DFT results

Q: What does DFT-r2SCAN give for Ba2Cd2Au4ZnCu [C222]?
A: The volume per atom is 24.1 A^3/atom.

Task: estimate the r2SCAN+rVV10 result for Ge2SSe3 [P-3m1].
Answer: volume per atom 22.2 A^3/atom

Task: estimate the r2SCAN+D3(BJ) result for InSnSe3 [P-31m].
Answer: volume per atom 27.8 A^3/atom

Q: What does PET-OMat-S (machine-learned potential) give for Fe2Ni2Al [R-3m]?
A: The volume per atom is 11.7 A^3/atom.